First-principles data

HfTa₂ (space group #139); DFT (r2SCAN); net magnetic moment μ 0.00 Bohr magnetons per atom